First-principles data

compound  symmetry  system  theory  remark  result
TiMo2NbO8  Pmmm  -  DFT (PBE)  -  volume per atom 11.3 Å^3/atom
ReTe2  P63/mmc  -  MACE-MPA-0 (machine-learned potential)  doubtful: it includes the strain energy of another functional's geometry  formation energy from the elements 0.21 eV per atom
ordered Ta0.5Nb0.5N  P-6m2  -  vdW-DF-C09  doubtful: it includes the strain energy of another functional's geometry  formation energy from the elements -1.67 eV per atom
SnGe2O6  C2  biaxially strained by -2% in the (010) plane  TPSS  -  average electron effective mass 0.40 mₑ